{"compound": "lattice diffusion of Be in Rh", "method": "PBEsol", "remark": "the same calculation in r2SCAN missed its lab check", "migration barrier of the pair of substitutional Be and a vacancy on Rh sites [eV]": 1.32, "migration barrier of the Be interstitial or interstitialcy [eV]": 2.37}
{"compound": "Be diffusion along the Rh(111)/Ti-terminated TiN(111) coincidence interface", "system": "coincidence-site match of 16:13 surface cells, θ = 13.9°, TiN strain -0.4%, -0.4%", "method": "PBEsol", "remark": "the same calculation in r2SCAN missed its lab check; an idealized interface; metastable, as the host can rebuild around the defect", "migration barrier of the pair of substitutional Be and a vacancy on Rh sites (along [-101]) [eV]": 1.73, "migration barrier of the pair of substitutional Be and a vacancy on Rh sites (along [1-21]) [eV]": 1.73}